Within BEEF-vdW, ZrNb2C2 [Immm, orthorhombic] (remark: doubtful: it includes the strain energy of another functional's geometry) is found to have an enthalpy of formation of -0.69 eV per atom.